A Ga atom (bonded to 4 O at 1.84 to 1.87 Å) (the higher in coupling of 2 such) in amorphous InGaZnO4 of low density (5.53 g/cm³) (defect-free, quenched sample 4) was studied in HSE06 on r2SCAN geometries (remark: such values missed their lab check; a learned potential made the glass; the sign means little, as η is near 1), where its ⁷¹Ga quadrupole coupling constant (C_Q) equals -10.8 MHz.